HSE06 ΔSCF on r²SCAN+rVV10 geometries gives an O atom (in HORu; bonded to H and Ru; accepting an H bond from O) of the adsorbed product of the step O-Ru(C5H5)* + H2O + H2O → O-Ru(OH)* + CpH + H2O (earlier: RuCp2 binds at O-H and loses Cp as CpH) on (101) face of alpha-cristobalite SiO2 carrying 4.9 hydroxyls per square nanometre as single silanols (θ = 0.61 nm⁻²) (remark: not checked against measurements; the product may have lower forms) a ΔBE(O 1s) vs. gas-phase H2O (reference O bonded to 2 H) of -2.95 eV.